1. anatase TiO2 (I41/amd), vacancy of Ti, net spin 1 μB at charge -1 and 0 μB at charge -2, in a metastable form at charge -2: HISS (remark: one charge is never the lowest (negative U); the host also self-traps holes; from an extrapolated curve; such barriers missed their lab check, and real ones can be far lower) classical h⁺ capture barrier (CCD curve crossing, q_initial = -2) 0.23 eV
2. OH-terminated amorphous SiO2 (4.1 OH nm⁻²), band of the bend of OH bonded to Hf and Si (one mode per cell) at the reacting site before the step O-H* + O-HfI3* → (O)2HfI2* + HI (earlier: HfI4 binds at O-H and loses I as HI), cell area 1.5 nm²: DFT (PBEsol) (remark: not checked against measurements; one small patch, and a learned potential made the glass) infrared band strength per cell for out-of-plane polarisation 59 km/mol
3. adlayer of vtms on Al/Cu-terminated θ-CuAl2(101), 1.88 nm² cell, vtms: vinyltrimethylsilane, SiC5H12: optB88-vdW//rev-vdW-DF2 (remark: not checked against measurements; the surface itself rearranges) average adsorption energy per adsorbate at a coverage of 3.2 nm⁻² (negative if bound) -0.74 eV
4. diffusion of the pair of substitutional Si and a vacancy on Ta sites along the (0001) twin boundary in WC-type TaN: DFT (PBEsol) (remark: not checked against measurements; not relaxed in its magnetic state) lowest-direction migration energy relative to bulk 0.06 eV, migration barrier in the easiest direction minus the bulk's, plus the segregation energy -1.04 eV
5. bare GaAs(110) surface, N atom (bonded to 2 C and Si; one of 2 alike) of intact adsorbed SiH(NMe2)3, coverage 0.74 × 10¹⁴ cm⁻²: HSE06 ΔSCF on r2SCAN+rVV10 geometries (remark: its lab check passed, but had no case like this) N 1s core ionization energy (relative to the vacuum level of the surface with no adsorbate, calibrated using one experimental peak) 404.00 eV
6. gas-phase ion-pair formation e⁻ + TeMe(SMe) → TeMe⁻ + SMe⁺ (rearranged) + e⁻: CCSD(T)//ωB97X-D3(BJ) (remark: not checked against measurements) thermochemical threshold at 0 K 8.33 eV
7. MnCl2(10-14) surface, reaction Mn(THF)* + THF(g) → Mn(THF)2* at a top Mn atom (originally bonded to 5 Cl), 1.58 nm² surface cell: ωB97M-V//r2SCAN+rVV10 (remark: not checked against measurements; a state may be metastable) ΔE_uptake of the ligand -0.60 eV
8. bare Cu(111) slab, Co atom (bonded to 4 C, and to 3 Cu of the surface; one of 2 alike) of intact adsorbed dicobalt hexacarbonyl tert-butylacetylene, coverage 0.67 × 10¹⁴ cm⁻²: r2SCAN+rVV10 (remark: partly dissociated, with a bond stretched by over 18%) min. Co-C bond distance 1.75 Å, longest Co–C bond length 2.17 Å, shortest Co–Cu bond length to the surface 2.44 Å, d_max(Co–Cu) to the surface 2.58 Å, height along the surface normal, measured from the adsorbate-free slab's topmost heavy atom 2.1 Å
9. dissociative loss of acac from Al(acac)(CH3)2* to Al(CH3)2* and acac* on the Al-terminated Ni2Al3(10-11) face, acac: acetylacetonate: harmonic transition-state theory on rev-vdW-DF2 (remark: this method missed its lab check on barriers; DFT didn't follow the whole path) decadic logarithm of the forward rate coefficient in s⁻¹ at 200 °C 2.1, decadic logarithm of the forward rate coefficient in s⁻¹ at 300 °C 4.2, decadic logarithm of the forward rate coefficient in s⁻¹ at 400 °C 5.7, log10 of the reverse rate constant in s⁻¹ at 300 °C, per site at unit coverages 8.5, log10 of the reaction probability per gas-surface collision at 300 °C 0.0
10. amorphous-phase GeSe, reaction Ge-Se + HCl → Ge-Cl + H-Se of one molecule with one Ge-Se bond, for the bond that gave the lowest TS in the search: rev-vdW-DF2 on r2SCAN+rVV10 geometries (remark: barely checked against measurements; a learned potential made the glass; probably about 0.2 eV too low, to judge by coupled cluster on molecules; the molecule may have easier ways to react; the attacked bond doesn't fully break) reaction barrier measured from the molecule's most stable state beside the bond 0.69 eV
11. TiI4 adsorbed on Al-terminated γ-TiAl(110) precovered with 8.8 H per nm², 1.37 nm² cell: r2SCAN+rVV10//rev-vdW-DF2 (remark: the same calculation in rev-vdW-DF2 missed its lab check on clean surfaces; the energy of spin polarization is rev-vdW-DF2's; the slab's lower magnetic state isn't used) adsorbate binding energy (negative = attractive) -2.70 eV
12. sinoite (Si2N2O), N–B complex (NO–BSi), charge +1, spin 1/2, about C1 symmetry, nucleus: N with 1 N at 1.53 Å and 3 Si at 1.77 to 1.83 Å, 1.53 Å from the atom with the most spin: DD-PBE0 on HSE06 geometries ¹⁴N isotropic hyperfine coupling constant -2.50 MHz, nitrogen-14 anisotropic hyperfine parameter (A∥ − a)/2 3.65 MHz, ¹⁴N nuclear quadrupole coupling constant 3.74 MHz, local spin population from Voronoi analysis 0.044 electrons
13. ZrSiO4 (I41/amd), Al on Si's site next to interstitial H, charge -1, spin 1/2, about C1 symmetry, nucleus: Zr with 8 O at 2.17 to 2.34 Å and 1 H at 2.49 Å, with the most spin: PBEsol on HSE06 geometries (remark: this charge is never the stable one) local spin population from Voronoi analysis 0.479 electrons
14. rutile SnO2, Al replacing Sn (AlSn), charge-neutral paramagnetic centers with 1 unpaired electron, N_def = 1×10^20 cm^-3: PBEsol (partly with r2SCAN force constants) + T-matrix and Boltzmann transport (remark: the same calculation in r2SCAN missed its lab check; leaves out scattering by the defect's spin or reorientation; sensitive to a small gap between the defect's levels) mean defect scattering rate of 1.5 THz phonons 3.0 ns⁻¹, mean defect scattering rate of 2 THz phonons 9.1 ns⁻¹, mean defect scattering rate of 3 THz phonons 77 ns⁻¹, mean defect scattering rate of 4 THz phonons 87 ns⁻¹, mean defect scattering rate of 6 THz phonons 110 ns⁻¹, mean defect scattering rate of 8 THz phonons 150 ns⁻¹
15. 4H-SiC, O–B complex (O_i–B_Si), 4H polytype, charge -1, Cs symmetry, local vibrational mode: the highest of 5, shared by the defect's O and B: RPBE at r2SCAN's lattice harmonic frequency 1196 cm⁻¹
16. interstitially incorporated Zn in amorphous Ni55W45, relaxation started from the biggest holes in the network, averaged over sites: PBEsol on r2SCAN geometries (remark: not checked against measurements; a learned potential made the glass; other atoms move most in some hops) solution energy at the transition state of the lowest-barrier hop (bulk Zn reference) 1.97 eV
17. O migration at Ru(0001) (toward the bulk), 15.7 oxygen adatoms per square nanometer (9 per cell), all left on the surface but the most weakly bound, which moves from its best buried site no deeper than 2.15 Å to its best site 2.15 to 4.3 Å deep: r2SCAN+rVV10 on rescaled rev-vdW-DF2 geometries (remark: not checked against measurements) overall energy barrier without zero-point correction 1.75 eV
18. Ta in place of one N atom in the top plane of the TiN(100) surface, Ta relaxes off the site: rev-vdW-DF2 (remark: this method missed its lab check on pure metals) E_sub(Ta_N), references solid Ta and gaseous NH3 − 3/2 H2 5.77 eV, energy of segregation from the corresponding site 4.3 Å deep to this site (negative if favorable) -5.65 eV
19. non-crystalline Ga-Zn oxide of metal composition Ga:Zn = 1:5, O atom (bonded to 1 Ga and 3 Zn; 2.90 Å from the defect) at an O vacancy holding one H (charge +1; as H on metal; the missing O was bonded to 1 Ga and 2 Zn; nearest metals Ga at 1.7 Å, Zn at 1.9 Å, Zn at 2.1 Å, Ga at 3.2 Å and Zn at 3.2 Å): DFT (r2SCAN) (remark: not checked against measurements; a learned potential made the glass; without the cell's charged background, about 0.2 eV higher per unit of positive charge; with the core hole its sign may differ) initial-state chemical shift of the O 1s binding energy from its mean in the defect-free film 0.43 eV, change in the atom's initial-state O 1s binding energy on introducing the defect 0.09 eV
20. Ni(CO)4(a) → Ni(CO)3(a) + CO(a) on Si-terminated NiSi2(111) with 2.6 adsorbed N(CH3)2 per nm², surface cell area 1.15 nm²: optB88-vdW//rev-vdW-DF2 (remark: the same calculation in rev-vdW-DF2 missed its lab check on clean surfaces' barriers) saddle-point energy with respect to the gaseous reactant 0.31 eV
21. C (Fd-3m), Sn–Mg complex (SnC–MgC), charge +2, spin 1, about C3v symmetry, nucleus: Sn with 6 C at 2.01 to 2.29 Å and 1 Mg at 2.25 Å, part of the defect, 2.01 Å from the atom with the most spin: hybrid DFT (HSE06) (remark: probably depends on the cell's size; the isotropic part lacks core polarization) isotropic component of the tin-119 hyperfine tensor 889 MHz, anisotropic part (A∥ − a)/2 of the ¹¹⁹Sn hyperfine interaction 18.9 MHz
22. a Ga dangling bond (backed by three N) near the interface of SiO2 on GaN(1-100), 0.7 Å into the GaN from interface 1, total charge +1, reaction: Ga-H + H on an anion → bare Ga + H2: HSE06 + transition-state theory with a kT/h prefactor (remark: one path at one site in one model; the H2 is bound to the site; not checked against measurements) order of magnitude, log10(k/s⁻¹), of the forward rate with zero-point vibrational energy correction at 125 °C 10.5, order of magnitude, log10(k/s⁻¹), of the forward rate with zero-point vibrational energy correction at 400 °C 11.7
23. non-crystalline Ga-Zn oxide of metal composition Ga:Zn = 2:1, O atom (bonded to 2 Ga and 1 Zn; 3.60 Å from the defect) at interstitial H (charge -1; as a hydroxyl; nearest metals Ga at 2.4 Å, Zn at 2.4 Å, Zn at 2.5 Å, Ga at 3.0 Å and Ga at 3.4 Å): DFT (r2SCAN) (remark: not checked against measurements; a learned potential made the glass; metals trap two of the electrons; includes a lasting rearrangement of the glass; without the cell's charged background, about 0.2 eV higher per unit of positive charge; with the core hole its sign may differ) initial-state chemical shift of the O 1s binding energy from its mean in the defect-free film 0.04 eV, change in the atom's initial-state O 1s binding energy on introducing the defect -0.26 eV
24. H at an interstitial site near the interface between the WSe2 monolayer and its amorphous HfO2 overlayer, 0.3 Å into monolayer WSe2 from interface 2, bonded to 1 O in charge state +1 and to 1 Se in charge state -1: HSE06+D3(BJ) (remark: one site in one model; one charge is only metastable; includes a wider rearrangement of the stack; the defect moves or rebonds away from this site; its depth differs with its charge; this method missed its lab check; includes rebonding) vertical trap level above EV of monolayer WSe2 for charge 0 to +1 0.24 eV, reorganization energy in the final charge state, q = 0 → +1 3.34 eV, mass-weighted atomic displacement on charge capture or emission, ΔQ (+1/0) 12.5 amu^½ Å
25. a Si vacancy near the interface of Al2O3 on 4H-SiC(0001), 4.0 Å into the 4H-SiC from interface 2, the C face, (000-1), of 4H-SiC against Al2O3, at a site bonded to 4 C: hybrid DFT (HSE06) (remark: one site in one model; a metastable level; the defect moves or rebonds away from this site; includes a wider rearrangement of the stack; involves a charge that breaks a bond of the interface's own; a broken-symmetry spin state; this method missed its lab check; includes rebonding) vertical transition level for charge 0 to -1 above the VBM of 4H-SiC 2.98 eV, reorganization energy in the final charge state, q = 0 → -1 0.92 eV, mass-weighted atomic displacement on charge capture or emission, ΔQ (0/-1) 17.2 amu^½ Å
26. hydroxylated monoclinic (-111) HfO2 with surface densities of 2.3 × 10¹⁴ cm⁻² terminal OH, 2.3 × 10¹⁴ cm⁻² bridging OH and 2.3 × 10¹⁴ cm⁻² H2O, C atom (in C4H10AlO; bonded to 3 H and C; one of 2 alike) of the adsorbed product of the step O-H* + AlMe2(OiPr) → O-AlMe(OiPr)* + CH4, coverage 0.76 × 10¹⁴ cm⁻²: r2SCAN on r2SCAN+rVV10 geometries (remark: the product may have lower forms) atoms-in-molecules (AIM) charge on C in the ground state 0.00 e, atoms-in-molecules (AIM) charge on C with the core vacancy present and its charge counted -1.10 e, increase in the adsorbate's Bader electron population with the core hole (an overestimate of the charge transfer) 0.10, range of initial-state C 1s core-level shifts among like atoms (max − min) 0.12 eV
27. monoclinic ZrO2 (P21/c), Pb replacing Zr (PbZr), charge +1, spin 1/2, about C1 symmetry, nucleus: O with 2 Zr at 2.07 to 2.18 Å and 1 Pb at 2.11 Å, 3.03 Å from the atom with the most spin: r2SCAN on HSE06 geometries ¹⁷O CQ -5.03 MHz, local spin population from Voronoi analysis 0.019 electrons
28. α-Ge, S–C complex (SGe–CGe), at the measured lattice, charge +1, spin 1/2, about C3v symmetry, nucleus: Ge with 1 C at 2.00 Å and 3 Ge at 2.46 to 2.50 Å, 2.0 Å from the atom with the most spin, mean of 3 alike: PBEsol on HSE06 geometries (remark: the isotropic part lacks core polarization) a_iso(⁷³Ge) 5.15 MHz, ⁷³Ge anisotropic hf coupling A_aniso (A∥ = A_iso + 2A_aniso) -0.07 MHz
29. amorphous-phase Hf2Si2O5N2, reaction Hf-N + H2 → Hf-H + H-N of one molecule with one Hf-N bond, r(Hf–N) = 2.05 Å, one bond chosen for a low product energy, attacked HfN_3O_3, leaving NSi_1Hf_2, angles to the bond 116° and 130°: rev-vdW-DF2 on r2SCAN+rVV10 geometries (remark: barely checked against measurements; a learned potential made the glass; probably about 0.2 eV too low, to judge by coupled cluster on molecules; the search is unsure in glasses with a metal; the attacked bond doesn't fully break) ETS (vs. free gas + empty glass) 0.90 eV, reaction barrier measured from the molecule's most stable state beside the bond 0.47 eV
30. a single Al adatom on Ti(0001) under 1.5% of biaxial tension: r2SCAN+rVV10 (remark: not checked against measurements) Ed (hopping, easiest direction) 0.008 eV
31. zinc-blende InP (F-43m), vacancy–Se complex (VP–SeP), charge +1, spin 1/2, about C1 symmetry, nucleus: In with 3 P at 2.55 to 2.60 Å and 1 In at 3.14 Å, with the most spin: r2SCAN on HSE06 geometries (remark: this charge is never the stable one; the isotropic part lacks core polarization; in a test radical the isotropic part was over 25% off the all-electron value) ¹¹⁵In isotropic hyperfine constant 1518 MHz, anisotropic ¹¹⁵In hyperfine interaction constant b (A∥ = a + 2b) 74.3 MHz
32. alpha-Al2O3 (R-3c), C–C complex (CAl–CAl), charge -2, Ci symmetry, local vibrational mode: the 4th highest of 5, shared by the defect's C and C: DFT (r2SCAN) angle of the mode eigenvector to the crystallographic c axis at one of the defect's two carbon atoms 65 degrees